Relaxed structures from a DFT study of interstitial O near the interface of amorphous SiO2 on amorphous InGaZnO4 (model 2)

They can include metastable forms and reference structures, such as a clean host or a free molecule. Learned potentials proposed many of the starting structures, and made any amorphous part.

A periodic cell (Ga20In20O151Si35Zn20, charge -1, net moment 1 μB), relaxed in r2SCAN:
246
Lattice="11 0 0 0 11 0 0 0 26.7144" pbc="T T T"
In 8.328 5.437 0.026
O 3.578 9.142 0.129
In 0.047 9.18 0.096
Zn 9.165 1.312 0.154
O 7.143 1.516 0.236
Zn 10.86 3.676 0.67
O 6.726 6.688 0.734
Zn 6.095 0.128 0.956
O 6.913 3.901 0.992
O 6.888 9.368 0.952
O 9.842 10.714 0.99
Ga 2.687 10.659 1.104
Zn 2.684 7.688 1.213
O 9.889 8.013 1.397
O 3.758 6.191 1.584
O 9.646 2.518 1.737
Zn 2.56 2.74 1.743
In 5.461 5.196 1.727
O 4.401 0.077 1.779
O 1.529 9.367 1.791
O 9.18 5.306 1.987
O 1.15 4.158 2.122
O 1.818 1.044 2.151
Zn 10.741 6.588 2.267
Zn 10.679 0.881 2.394
In 8.569 9.278 2.363
In 7.938 3.205 2.7
O 3.985 3.633 2.682
O 1.496 7.008 2.877
In 2.77 5.381 3.263
O 6.582 1.861 3.429
Ga 4.627 10.258 3.453
O 8.96 10.939 3.549
O 6.703 5.06 3.553
Ga 1.629 8.73 3.593
Ga 8.473 5.953 3.665
O 7.959 7.71 3.678
O 3.499 8.84 3.754
O 6.408 10.102 3.797
In 10.992 3.847 3.857
Zn 4.821 2.406 3.979
O 0.212 1.802 4.189
Zn 1.942 0.919 4.25
O 10.302 6.125 4.304
O 8.995 3.916 4.386
Ga 7.361 0.574 4.527
O 3.886 0.664 4.454
O 4.268 6.214 4.517
O 0.914 10.125 4.604
Zn 10.158 0.284 5.095
O 1.63 4.648 5.094
Zn 6.888 8.568 5.08
Ga 5.707 5.202 5.201
Ga 3.676 7.744 5.44
O 1.713 7.849 5.534
O 4.588 3.609 5.565
O 8.619 1.326 5.726
O 4.989 9.04 5.977
Ga 2.814 3.629 6.148
In 0.267 6.353 6.136
O 6.563 6.75 6.133
O 8.176 9.602 6.169
O 6.147 0.962 6.274
O 2.371 1.812 6.3
In 8.959 3.255 6.426
O 6.991 4.263 6.38
Ga 1.049 9.517 6.445
In 4.27 0.073 6.493
O 10.96 0.01 6.917
O 9.499 5.335 7.13
O 3.86 6.819 7.106
Zn 6.071 2.732 7.2
Zn 7.812 0.391 7.332
Ga 7.665 5.81 7.307
O 2.633 9.93 7.278
Ga 0.874 1.513 7.408
O 10.85 3.039 7.391
O 10.815 8.34 7.441
Zn 5.515 7.798 7.482
Ga 8.992 8.859 7.584
O 2.82 4.13 7.906
O 7.986 2.294 8.155
O 1.02 6.095 8.192
Ga 2.93 5.966 8.385
O 8.152 7.413 8.367
O 4.385 0.607 8.595
Zn 10.89 4.533 8.621
O 8.336 10.128 8.838
Zn 3.313 2.497 8.867
O 5.373 3.065 8.983
O 1.626 1.458 9.093
O 7.147 5.248 9.068
O 5.372 8.713 9.101
Ga 0.609 7.821 9.221
In 3.502 9.697 9.161
O 2.51 7.741 9.593
Ga 8.562 2.701 9.821
O 4.118 5.74 9.841
Ga 8.665 6.178 9.805
Ga 5.613 4.64 9.911
O 0.45 9.571 10.041
Zn 9.797 10.579 10.049
O 9.919 1.512 10.202
O 9.456 4.385 10.158
O 10.285 7.063 10.242
In 7.018 8.948 10.29
In 5.279 1.333 10.385
Ga 0.658 1.983 10.534
O 3.684 2.615 10.851
O 1.019 3.783 10.897
O 7.322 2.139 11.117
Ga 3.657 7.068 11.148
O 3.448 10.553 11.063
O 7.843 7.115 11.188
O 6.061 10.616 11.322
O 8.7 9.726 11.555
Ga 2.728 3.878 11.67
In 1.535 10.076 11.74
O 5.883 4.72 11.751
Zn 10.545 4.654 11.915
O 5.258 7.836 11.906
O 0.881 1.065 12.107
In 9.627 7.927 12.248
O 2.955 5.65 12.26
O 2.668 8.235 12.311
In 7.604 0.382 12.453
Zn 6.893 3.371 12.677
In 4.375 9.635 12.748
In 6.654 6.394 12.77
O 10.731 6.274 12.866
Zn 1.437 6.981 13.153
O 0.267 9.042 13.3
O 2.614 3.352 13.444
O 6.181 1.819 13.523
O 10.333 3.432 13.631
O 8.059 4.697 13.557
O 8.131 7.546 13.843
O 2.419 10.464 13.815
O 8.961 0.68 13.878
In 0.95 2.064 13.894
O 5.594 10.444 14.196
In 3.463 5.021 14.268
O 5.272 6.157 14.436
Si 1.117 9.811 14.485
Si 9.162 4.061 14.592
Si 5.609 0.954 14.776
O 0.153 0.019 15.024
O 2.136 6.429 15.057
Si 9.513 10.933 15.162
O 4.153 1.486 15.263
Si 8.13 8.067 15.37
O 8.951 9.444 15.365
O 8.302 2.988 15.461
O 3.991 8.169 15.626
Si 5.275 7.185 15.723
O 1.408 8.847 15.747
O 1.629 2.415 15.752
O 9.838 4.984 15.771
O 6.561 8.12 15.811
Si 2.482 7.685 16.032
O 6.596 1.101 16.072
Si 3.151 2.354 16.165
O 3.856 3.932 16.182
O 9.186 0.734 16.519
Si 7.986 1.808 16.511
O 8.798 7.179 16.526
O 5.077 6.175 16.98
Si 9.378 5.798 17.098
Si 4.658 4.684 17.435
O 2.494 7.369 17.602
O 3.166 1.867 17.697
O 5.946 3.833 17.808
O 7.985 2.359 18.029
O 8.257 5.008 17.96
O 10.54 6.178 18.16
O 0.724 0.743 18.428
Si 7.398 3.768 18.528
O 3.684 4.725 18.695
Si 2.021 1.692 18.82
Si 2.585 7.812 19.154
O 1.432 3.129 19.267
O 2.972 9.366 19.335
O 9.796 9.765 19.293
Si 10.835 0.003 19.58
Si 10.846 6.505 19.726
O 1.17 7.418 19.807
O 2.864 0.953 20.003
O 3.709 6.982 19.952
O 7.302 3.779 20.131
Si 3.799 5.392 20.175
O 9.986 1.103 20.433
O 0.062 5.072 20.475
O 9.716 7.411 20.474
Si 2.537 10.441 20.482
Si 1.235 3.956 20.646
O 0.942 10.346 20.572
Si 9.299 8.969 20.667
O 5.204 5.123 20.854
O 2.59 4.763 21.024
O 7.718 9.03 21.046
Si 6.51 4.38 21.413
O 0.986 2.832 21.768
Si 9.47 0.562 21.887
O 9.863 9.94 21.899
O 3.15 10.121 21.917
O 7.85 0.526 21.993
O 7.426 5.491 22.12
O 5.675 9.962 22.275
Si 7.266 10.016 22.291
O 6.053 3.226 22.428
O 4.46 1.19 22.877
Si 4.335 10.59 22.901
O 10.132 1.491 23.026
Si 0.526 2.315 23.219
O 9.62 4.983 23.427
Si 8.272 5.867 23.435
O 8.813 7.391 23.401
Si 5.13 2.496 23.534
O 7.791 9.671 23.789
O 3.897 3.469 24.014
O 1.516 1.338 24.056
O 0.563 3.603 24.177
O 0.906 6.174 24.201
O 4.069 10.039 24.386
Si 10.828 4.991 24.487
Si 8.847 8.629 24.47
O 3.206 7.544 24.699
O 5.961 2.101 24.844
O 7.408 5.604 24.794
O 10.258 9.218 24.891
Si 2.044 6.572 25.294
Si 4.079 8.751 25.371
O 7.937 3.567 25.541
O 5.612 8.252 25.538
Si 3.548 3.757 25.567
Si 1.396 1.444 25.689
O 2.752 5.145 25.738
O 8.177 8.009 25.831
O 10.339 5.045 26.046
O 10.988 2.022 26.227
O 2.592 2.545 26.238
Si 6.527 2.919 26.219
O 1.701 10.978 26.267
O 4.953 3.716 26.42
O 1.328 7.325 26.525
Si 6.773 8.099 26.646

A periodic cell (Ga20In20O151Si35Zn20, charge -2), relaxed in r2SCAN:
246
Lattice="11 0 0 0 11 0 0 0 26.7144" pbc="T T T"
In 8.394 5.574 0
O 3.573 9.057 0.134
In 10.989 9.105 0.101
O 7.153 1.254 0.458
Zn 10.919 3.664 0.569
O 7.165 3.837 0.67
O 6.71 6.632 0.749
O 6.772 9.287 0.927
O 9.893 10.714 0.909
Zn 5.938 0.021 0.974
Ga 2.642 10.595 1.101
Zn 2.625 7.611 1.18
O 9.783 7.99 1.394
In 5.427 5.103 1.566
Zn 2.649 2.7 1.652
O 3.824 6.318 1.757
O 1.489 9.306 1.791
O 4.304 10.994 1.84
O 9.873 2.626 1.925
O 1.258 4.14 2.049
O 9.12 5.345 2.021
O 1.801 1.026 2.121
In 8.446 9.288 2.311
Zn 10.656 0.831 2.355
Zn 10.627 6.646 2.421
In 8.023 3.301 2.623
O 4.008 3.603 2.699
O 1.422 6.945 2.911
In 2.769 5.344 3.257
O 6.659 2.01 3.457
O 6.677 5.017 3.469
O 7.677 7.75 3.542
Ga 4.595 10.21 3.506
O 8.976 10.922 3.483
Ga 1.603 8.657 3.605
In 0.019 3.603 3.652
Ga 8.358 6.056 3.661
O 3.462 8.809 3.819
O 6.399 10.192 3.756
Zn 4.848 2.394 3.978
Zn 1.959 0.819 4.17
O 0.252 1.665 4.274
Ga 7.394 0.638 4.442
O 9.123 4.003 4.383
O 10.037 6.556 4.409
O 3.878 0.661 4.463
O 4.191 6.144 4.631
O 0.896 10.049 4.612
Zn 10.142 0.174 5.093
O 1.535 4.586 5.051
Ga 5.698 5.163 5.15
Zn 6.858 8.62 5.062
Ga 3.662 7.727 5.485
O 4.58 3.578 5.58
O 1.7 7.789 5.574
O 8.637 1.307 5.687
O 5.008 9.054 5.959
Ga 2.783 3.623 6.116
In 0.217 6.298 6.079
O 6.568 6.727 6.095
O 8.207 9.594 6.133
O 6.139 0.971 6.269
O 7.014 4.244 6.317
O 2.427 1.8 6.387
In 9.001 3.244 6.367
In 4.251 0.107 6.504
Ga 1.05 9.467 6.455
O 10.965 10.971 6.931
Zn 6.069 2.745 7.168
O 9.501 5.303 7.159
O 3.863 6.912 7.195
Zn 7.798 0.389 7.286
Ga 7.664 5.784 7.266
O 2.639 9.907 7.273
Ga 0.876 1.48 7.401
O 10.847 3.002 7.417
Zn 5.574 7.81 7.461
O 10.808 8.333 7.476
Ga 8.995 8.848 7.562
O 2.819 4.147 7.874
O 7.994 2.297 8.117
O 1.011 6.093 8.195
O 8.137 7.406 8.337
Ga 2.916 5.963 8.382
O 4.376 0.591 8.609
Zn 10.884 4.528 8.601
Zn 3.291 2.494 8.829
O 8.328 10.128 8.81
O 5.362 3.066 8.96
O 7.119 5.249 9.039
O 1.613 1.443 9.106
O 5.39 8.714 9.091
Ga 0.591 7.803 9.219
In 3.512 9.668 9.151
O 2.489 7.75 9.64
Ga 8.554 2.706 9.784
Ga 8.639 6.176 9.778
Ga 5.588 4.641 9.892
O 4.071 5.715 9.869
Zn 9.796 10.587 10.006
O 0.418 9.547 10.073
O 9.897 1.514 10.221
O 9.434 4.388 10.156
O 10.265 7.044 10.244
In 7.026 8.972 10.272
In 5.266 1.343 10.371
Ga 0.642 1.989 10.532
O 3.674 2.631 10.831
O 1.008 3.786 10.91
O 7.311 2.154 11.094
O 3.441 10.537 11.059
Ga 3.622 7.074 11.163
O 7.827 7.125 11.169
O 6.057 10.629 11.323
O 8.697 9.74 11.539
Ga 2.727 3.893 11.662
O 5.881 4.729 11.735
In 1.528 10.081 11.741
Zn 10.533 4.678 11.896
O 5.233 7.837 11.907
O 0.868 1.071 12.107
In 9.622 7.936 12.22
O 2.923 5.663 12.282
In 7.621 0.41 12.418
O 2.659 8.248 12.358
Zn 6.892 3.384 12.659
In 4.374 9.645 12.745
In 6.64 6.408 12.753
O 10.719 6.287 12.875
Zn 1.414 7.008 13.192
O 0.25 9.053 13.317
O 2.627 3.36 13.441
O 6.187 1.83 13.513
O 10.33 3.44 13.633
O 8.053 4.706 13.561
O 8.121 7.563 13.828
O 2.395 10.501 13.822
O 8.933 0.687 13.888
In 0.957 2.077 13.885
O 5.572 10.458 14.206
In 3.439 5.043 14.279
O 5.259 6.171 14.431
Si 1.101 9.834 14.491
Si 9.162 4.072 14.592
Si 5.605 0.972 14.766
O 0.132 0.038 15.036
O 2.131 6.447 15.12
O 4.149 1.512 15.246
Si 9.493 10.945 15.171
Si 8.121 8.076 15.357
O 8.944 9.452 15.376
O 8.303 3.009 15.477
O 3.988 8.197 15.621
O 1.629 2.447 15.747
Si 5.265 7.204 15.713
O 9.846 4.996 15.769
O 6.554 8.135 15.8
O 1.406 8.877 15.757
O 6.578 1.132 16.073
Si 2.486 7.727 16.065
Si 3.153 2.375 16.157
O 3.869 3.947 16.188
O 9.16 0.744 16.529
Si 7.97 1.83 16.521
O 8.776 7.177 16.513
O 5.064 6.202 16.976
Si 9.389 5.814 17.095
Si 4.656 4.712 17.443
O 2.529 7.484 17.65
O 3.166 1.873 17.684
O 5.952 3.889 17.847
O 7.961 2.377 18.043
O 8.293 5.014 17.98
O 10.558 6.228 18.14
O 0.739 0.739 18.445
Si 7.409 3.796 18.56
O 3.661 4.756 18.686
Si 2.025 1.71 18.814
O 1.421 3.147 19.239
Si 2.606 7.854 19.224
O 9.841 9.763 19.312
O 3.026 9.389 19.492
Si 10.86 0.011 19.613
Si 10.848 6.528 19.718
O 1.173 7.443 19.831
O 2.884 1.009 20.004
O 3.718 6.979 19.992
O 7.329 3.817 20.163
Si 3.788 5.383 20.185
O 0.05 5.082 20.44
O 9.991 1.096 20.46
O 9.701 7.413 20.461
Si 1.214 3.962 20.627
O 0.972 10.399 20.628
Si 2.567 10.525 20.57
Si 9.3 8.972 20.675
O 5.178 5.053 20.859
O 2.565 4.769 21.019
O 7.713 9.074 21.025
Si 6.524 4.408 21.453
O 0.969 2.83 21.737
Si 9.516 0.543 21.927
O 9.877 9.914 21.917
O 7.9 0.542 22.047
O 3.153 10.361 22.038
O 7.363 5.578 22.148
O 5.663 10.094 22.215
Si 7.255 10.048 22.281
O 6.139 3.253 22.497
Si 4.397 10.704 23.008
O 10.231 1.424 23.062
O 4.619 1.276 23.216
Si 0.583 2.321 23.218
O 9.594 4.945 23.332
O 8.827 7.369 23.428
Si 8.247 5.845 23.483
Si 5.259 2.669 23.724
O 7.711 9.626 23.777
O 1.655 1.401 24.011
O 0.57 3.628 24.139
O 4.021 3.655 24.107
O 0.756 6.266 24.108
Si 10.777 4.992 24.414
O 4.165 10.002 24.427
Si 8.789 8.612 24.474
O 3.096 7.574 24.633
O 7.505 5.469 24.837
O 10.167 9.273 24.908
O 6.133 2.432 25.044
Si 1.898 6.63 25.205
Si 4.046 8.688 25.365
O 5.542 8.081 25.51
O 8.695 2.623 25.64
Si 3.528 3.951 25.637
Si 1.628 1.452 25.653
O 2.469 5.172 25.658
O 8.119 7.991 25.837
O 10.335 5.052 25.994
O 2.774 2.546 26.205
Si 7.218 2.576 26.247
O 1.889 10.961 26.172
O 0.281 2.023 26.288
Zn 9.488 1.156 26.5
O 1.243 7.376 26.476
O 4.707 4.161 26.629
Si 6.692 8.018 26.634

A periodic cell (Ga20In20O151Si35Zn20, charge +1, net moment 1 μB), relaxed in HSE06:
246
Lattice="11 0 0 0 11 0 0 0 26.7144" pbc="T T T"
In 0.025 9.047 0.102
O 3.51 9.059 0.13
O 6.996 1.528 0.221
Zn 9.05 1.165 0.26
In 8.523 5.969 0.307
O 7.321 4.057 0.491
Zn 10.694 3.546 0.657
O 6.7 6.917 0.73
O 6.878 9.518 0.8
Zn 5.917 0.192 0.978
O 9.76 10.527 1.002
Ga 2.557 10.54 1.123
Zn 2.677 7.569 1.241
O 9.688 7.767 1.263
O 3.974 6.259 1.716
O 4.258 0.016 1.793
O 9.508 2.41 1.789
Zn 2.338 2.579 1.759
O 1.446 9.186 1.814
O 0.988 4.078 2.045
O 1.654 0.858 2.176
O 9.129 5.322 2.193
In 8.471 9.256 2.278
Zn 10.58 0.744 2.471
Zn 10.702 6.627 2.476
In 7.903 3.446 2.609
In 5.727 6.652 2.62
O 1.513 6.865 2.949
O 3.535 3.363 2.972
In 2.853 5.271 3.219
O 6.614 2.028 3.387
O 7.479 7.643 3.431
Ga 4.584 10.277 3.482
O 8.949 10.823 3.537
O 6.766 5.076 3.653
Ga 1.671 8.614 3.661
O 3.56 8.768 3.709
O 6.393 10.204 3.725
In 0.077 3.629 3.851
Ga 8.49 5.971 3.917
Zn 4.812 2.415 4.034
O 0.16 1.653 4.233
Zn 1.927 0.849 4.314
Ga 7.366 0.686 4.447
O 9.155 4.072 4.432
O 4.452 6.271 4.424
O 3.886 0.63 4.516
O 10.06 6.762 4.465
O 0.942 10.025 4.627
O 1.549 4.672 5.077
Zn 6.911 8.694 5.115
Zn 10.09 0.098 5.165
Ga 5.732 5.149 5.352
Ga 3.736 7.727 5.471
O 1.813 7.793 5.547
O 4.561 3.672 5.591
O 8.643 1.355 5.653
O 5.06 9.017 5.951
Ga 2.768 3.645 6.141
O 6.676 6.726 6.106
O 8.342 9.572 6.09
O 6.197 0.961 6.234
O 2.334 1.84 6.249
In 0.255 6.374 6.154
In 9.032 3.249 6.432
O 7.045 4.226 6.415
In 4.345 0.061 6.529
Ga 1.114 9.503 6.478
O 0.016 10.99 6.926
O 3.995 6.687 7.035
O 9.558 5.319 7.102
Zn 7.884 0.394 7.301
Zn 6.174 2.687 7.291
Ga 7.747 5.794 7.326
O 2.727 9.885 7.259
Ga 0.893 1.514 7.414
O 10.883 3.039 7.406
O 10.886 8.337 7.439
Zn 5.592 7.749 7.491
Ga 9.06 8.839 7.579
O 2.818 4.14 7.892
O 8.053 2.28 8.143
O 1.068 6.108 8.178
O 8.211 7.401 8.334
Ga 2.975 5.977 8.368
O 4.427 0.629 8.584
Zn 10.975 4.527 8.661
O 8.383 10.12 8.777
Zn 3.337 2.535 8.881
O 5.407 3.077 9.012
O 5.438 8.764 9.038
O 1.664 1.473 9.08
O 7.178 5.27 9.062
Ga 0.658 7.83 9.238
In 3.56 9.714 9.175
O 2.569 7.753 9.538
Ga 8.604 2.702 9.828
O 4.164 5.769 9.813
Ga 8.696 6.194 9.82
Ga 5.649 4.663 9.921
O 0.494 9.581 10.039
Zn 9.821 10.578 10.037
O 9.482 4.397 10.138
O 9.964 1.513 10.169
O 10.308 7.088 10.223
In 7.026 8.972 10.303
In 5.279 1.361 10.417
Ga 0.693 1.993 10.525
O 3.702 2.651 10.854
O 1.039 3.801 10.863
O 7.355 2.159 11.107
Ga 3.681 7.076 11.14
O 3.474 10.571 11.05
O 7.859 7.145 11.175
O 6.087 10.647 11.285
O 8.707 9.743 11.523
Ga 2.734 3.902 11.68
O 5.925 4.757 11.744
In 1.558 10.111 11.737
Zn 10.573 4.675 11.919
O 5.279 7.87 11.866
O 0.918 1.1 12.101
O 2.983 5.674 12.241
In 9.634 7.955 12.247
O 2.686 8.259 12.269
In 7.605 0.403 12.439
Zn 6.91 3.395 12.683
In 4.369 9.637 12.743
O 10.757 6.318 12.827
In 6.668 6.428 12.767
Zn 1.438 7.059 13.182
O 0.295 9.059 13.289
O 6.167 1.829 13.479
O 2.594 3.422 13.451
O 10.333 3.455 13.607
O 8.068 4.725 13.56
O 8.141 7.577 13.826
O 2.43 10.478 13.784
O 8.943 0.665 13.866
In 0.948 2.109 13.882
O 5.57 10.471 14.16
In 3.45 5.095 14.264
O 5.265 6.226 14.408
Si 1.126 9.853 14.47
Si 9.169 4.076 14.581
Si 5.595 0.976 14.741
O 0.154 0.061 14.981
O 2.164 6.515 15.08
Si 9.52 10.94 15.148
O 4.154 1.533 15.243
O 8.313 2.988 15.427
Si 8.155 8.082 15.36
O 9.002 9.44 15.357
O 4.021 8.241 15.618
O 1.629 2.439 15.729
Si 5.289 7.239 15.705
O 1.429 8.921 15.746
O 9.855 4.979 15.765
O 6.591 8.148 15.802
O 6.594 1.107 16.021
Si 2.515 7.78 16.048
Si 3.152 2.411 16.128
O 3.85 3.99 16.14
O 9.179 0.737 16.5
Si 7.979 1.807 16.467
O 8.819 7.179 16.503
O 5.075 6.221 16.948
Si 9.386 5.8 17.081
Si 4.635 4.741 17.402
O 2.537 7.537 17.629
O 3.158 1.981 17.674
O 5.906 3.88 17.801
O 8.249 5.013 17.921
O 7.942 2.367 17.978
O 10.533 6.171 18.163
O 0.75 0.794 18.422
Si 7.377 3.78 18.465
O 3.631 4.824 18.639
Si 2.018 1.785 18.789
Si 2.571 7.929 19.192
O 1.379 3.183 19.29
O 9.876 9.795 19.276
O 2.99 9.459 19.477
Si 10.867 0.068 19.578
Si 10.848 6.558 19.706
O 1.125 7.532 19.772
O 2.898 1.092 19.963
O 3.644 7.045 19.996
O 7.301 3.772 20.073
Si 3.771 5.455 20.126
O 9.937 1.144 20.378
O 9.692 7.442 20.448
O 0.102 5.163 20.515
Si 2.568 10.622 20.53
Si 9.301 9.008 20.608
O 0.971 10.526 20.646
Si 1.239 4.01 20.669
O 5.222 5.216 20.721
O 2.631 4.764 21.022
O 7.711 9.065 20.982
Si 6.472 4.418 21.286
Si 9.416 0.595 21.815
O 0.969 2.926 21.837
O 7.796 0.55 21.935
O 9.828 9.981 21.857
O 7.424 5.518 21.997
O 3.216 10.525 21.979
Si 7.254 10.03 22.231
O 5.944 3.301 22.307
O 5.667 9.899 22.325
O 10.057 1.513 22.972
Si 4.422 10.648 23.017
Si 0.456 2.296 23.218
Si 8.327 5.943 23.209
O 8.849 7.441 23.29
O 4.924 1.136 23.383
O 9.582 4.993 23.419
Si 5.35 2.658 23.645
O 7.832 9.715 23.734
O 1.406 1.285 24.067
O 3.995 3.383 24.206
O 0.394 3.504 24.279
O 0.89 6.032 24.308
Si 8.87 8.661 24.379
O 3.912 9.959 24.375
Si 10.738 4.926 24.537
O 6.13 5.626 24.553
O 7.441 5.643 24.666
O 6.502 2.846 24.784
O 3.177 7.402 24.762
O 10.279 9.136 24.898
Si 2.049 6.414 25.381
O 5.559 8.319 25.441
Si 3.978 8.691 25.356
Si 1.247 1.325 25.695
Si 3.505 3.578 25.732
O 8.116 7.999 25.702
O 2.77 5.009 25.88
O 10.11 4.969 26.049
O 10.83 1.875 26.249
O 2.425 2.42 26.275
O 1.564 10.857 26.278
Si 6.412 2.983 26.406
Si 6.723 8.251 26.518
O 1.306 7.175 26.593
O 4.808 3.272 26.687

A periodic cell (Ga20In20O151Si35Zn20, charge +1, net moment 1 μB), relaxed in HSE06:
246
Lattice="11 0 0 0 11 0 0 0 26.7144" pbc="T T T"
In 0.025 9.047 0.102
O 3.511 9.059 0.13
O 6.997 1.527 0.221
Zn 9.05 1.164 0.26
In 8.523 5.968 0.307
O 7.322 4.056 0.492
Zn 10.695 3.546 0.657
O 6.7 6.916 0.73
O 6.878 9.517 0.799
Zn 5.917 0.191 0.978
O 9.76 10.527 1.002
Ga 2.557 10.539 1.123
Zn 2.677 7.569 1.241
O 9.688 7.766 1.263
O 3.974 6.259 1.716
O 4.258 0.015 1.793
O 9.508 2.41 1.789
Zn 2.338 2.578 1.759
O 1.446 9.185 1.814
O 0.989 4.077 2.044
O 1.654 0.857 2.176
O 9.129 5.322 2.193
In 8.471 9.255 2.279
Zn 10.58 0.743 2.471
Zn 10.702 6.626 2.476
In 7.903 3.445 2.61
In 5.727 6.651 2.62
O 1.513 6.864 2.948
O 3.535 3.362 2.972
In 2.853 5.27 3.219
O 6.613 2.028 3.386
O 7.479 7.642 3.431
Ga 4.584 10.277 3.483
O 8.949 10.822 3.536
O 6.766 5.076 3.653
Ga 1.671 8.613 3.661
O 3.56 8.768 3.709
O 6.393 10.203 3.725
In 0.077 3.628 3.851
Ga 8.49 5.971 3.917
Zn 4.812 2.414 4.034
O 0.16 1.653 4.232
Zn 1.927 0.849 4.315
Ga 7.366 0.685 4.447
O 9.155 4.072 4.431
O 4.452 6.271 4.424
O 3.886 0.63 4.516
O 10.06 6.762 4.465
O 0.942 10.025 4.627
O 1.549 4.672 5.077
Zn 6.911 8.693 5.115
Zn 10.09 0.098 5.165
Ga 5.732 5.148 5.353
Ga 3.736 7.726 5.471
O 1.813 7.793 5.546
O 4.561 3.671 5.591
O 8.643 1.354 5.653
O 5.06 9.017 5.951
Ga 2.768 3.644 6.141
O 6.676 6.725 6.106
O 8.342 9.571 6.09
O 6.197 0.961 6.234
O 2.334 1.839 6.249
In 0.255 6.373 6.154
In 9.032 3.248 6.432
O 7.046 4.226 6.415
In 4.345 0.06 6.529
Ga 1.113 9.502 6.478
O 0.016 10.99 6.926
O 3.994 6.686 7.035
O 9.558 5.319 7.101
Zn 7.884 0.394 7.301
Zn 6.173 2.687 7.291
Ga 7.747 5.794 7.326
O 2.727 9.884 7.259
Ga 0.893 1.514 7.414
O 10.882 3.038 7.406
O 10.886 8.337 7.439
Zn 5.591 7.748 7.491
Ga 9.06 8.839 7.579
O 2.818 4.14 7.892
O 8.053 2.279 8.143
O 1.067 6.107 8.178
O 8.211 7.4 8.334
Ga 2.974 5.977 8.368
O 4.427 0.628 8.584
Zn 10.975 4.527 8.66
O 8.383 10.12 8.778
Zn 3.337 2.535 8.881
O 5.407 3.076 9.012
O 5.437 8.763 9.038
O 1.664 1.473 9.081
O 7.178 5.269 9.062
Ga 0.658 7.83 9.238
In 3.559 9.713 9.175
O 2.569 7.753 9.538
Ga 8.604 2.701 9.828
O 4.164 5.768 9.812
Ga 8.696 6.193 9.82
Ga 5.649 4.662 9.921
O 0.493 9.58 10.04
Zn 9.821 10.577 10.037
O 9.482 4.396 10.138
O 9.964 1.512 10.169
O 10.308 7.087 10.224
In 7.026 8.971 10.304
In 5.279 1.36 10.416
Ga 0.693 1.992 10.525
O 3.703 2.651 10.854
O 1.04 3.801 10.864
O 3.474 10.57 11.05
O 7.355 2.158 11.107
Ga 3.681 7.075 11.14
O 7.859 7.144 11.175
O 6.086 10.646 11.285
O 8.706 9.742 11.524
Ga 2.734 3.901 11.681
O 5.925 4.756 11.744
In 1.558 10.111 11.736
Zn 10.573 4.674 11.919
O 5.279 7.87 11.866
O 0.917 1.099 12.101
O 2.983 5.673 12.241
In 9.634 7.954 12.247
O 2.686 8.258 12.269
In 7.603 0.402 12.44
Zn 6.91 3.394 12.683
In 4.369 9.637 12.742
O 10.756 6.317 12.828
In 6.668 6.427 12.767
Zn 1.438 7.058 13.181
O 0.295 9.057 13.288
O 6.166 1.829 13.479
O 2.595 3.421 13.451
O 10.333 3.455 13.607
O 8.068 4.724 13.56
O 8.141 7.576 13.826
O 2.43 10.477 13.784
O 8.941 0.665 13.866
In 0.948 2.108 13.882
O 5.572 10.47 14.159
In 3.45 5.094 14.264
O 5.264 6.225 14.408
Si 1.126 9.852 14.47
Si 9.169 4.075 14.581
Si 5.595 0.975 14.741
O 0.154 0.06 14.98
O 2.163 6.515 15.08
Si 9.519 10.939 15.148
O 4.154 1.53 15.244
O 8.313 2.987 15.428
Si 8.154 8.081 15.36
O 9.001 9.439 15.357
O 4.02 8.241 15.617
O 1.629 2.438 15.729
Si 5.288 7.239 15.705
O 1.428 8.921 15.745
O 9.855 4.979 15.764
O 6.59 8.147 15.802
O 6.594 1.106 16.021
Si 2.515 7.779 16.047
Si 3.152 2.409 16.128
O 3.85 3.988 16.14
O 9.179 0.737 16.5
Si 7.979 1.806 16.467
O 8.818 7.178 16.503
O 5.072 6.221 16.947
Si 9.387 5.799 17.081
Si 4.635 4.74 17.401
O 2.538 7.537 17.629
O 3.157 1.98 17.674
O 5.909 3.881 17.796
O 8.252 5.012 17.923
O 7.942 2.365 17.978
O 10.534 6.172 18.162
O 0.75 0.793 18.422
Si 7.377 3.779 18.464
O 3.634 4.821 18.64
Si 2.018 1.785 18.789
Si 2.571 7.929 19.193
O 1.378 3.182 19.289
O 9.875 9.794 19.275
O 2.991 9.459 19.478
Si 10.867 0.067 19.578
Si 10.848 6.558 19.705
O 1.125 7.532 19.772
O 2.897 1.092 19.964
O 3.644 7.044 19.996
O 7.298 3.77 20.072
Si 3.772 5.455 20.126
O 9.937 1.143 20.378
O 9.692 7.441 20.448
O 0.102 5.163 20.515
Si 2.568 10.621 20.53
Si 9.3 9.007 20.608
O 0.97 10.525 20.646
Si 1.238 4.009 20.668
O 5.221 5.217 20.725
O 2.631 4.763 21.021
O 7.711 9.064 20.982
Si 6.471 4.417 21.286
Si 9.416 0.594 21.815
O 0.968 2.925 21.837
O 7.796 0.549 21.935
O 9.828 9.98 21.857
O 7.426 5.516 21.996
O 3.216 10.526 21.979
Si 7.254 10.03 22.231
O 5.945 3.3 22.307
O 5.666 9.899 22.324
O 10.057 1.512 22.972
Si 4.422 10.648 23.017
Si 0.456 2.295 23.218
Si 8.328 5.942 23.209
O 8.849 7.44 23.289
O 4.924 1.135 23.384
O 9.583 4.992 23.418
Si 5.35 2.657 23.645
O 7.832 9.714 23.734
O 1.406 1.285 24.066
O 3.995 3.382 24.206
O 0.394 3.503 24.279
O 0.89 6.031 24.308
Si 8.87 8.66 24.379
O 3.912 9.958 24.375
Si 10.739 4.925 24.537
O 6.13 5.624 24.551
O 7.441 5.642 24.665
O 6.503 2.844 24.785
O 3.178 7.401 24.762
O 10.279 9.136 24.898
Si 2.049 6.413 25.381
O 5.559 8.317 25.441
Si 3.979 8.69 25.356
Si 1.247 1.324 25.694
Si 3.506 3.578 25.732
O 8.116 7.998 25.702
O 2.77 5.008 25.88
O 10.11 4.968 26.049
O 10.83 1.874 26.248
O 2.426 2.419 26.275
O 1.564 10.856 26.277
Si 6.412 2.982 26.406
Si 6.723 8.249 26.518
O 1.306 7.174 26.593
O 4.808 3.271 26.688
